DFT-r2SCAN gives Fe2ScSi2 [#57] a formation energy from the elements of -0.6 eV/atom.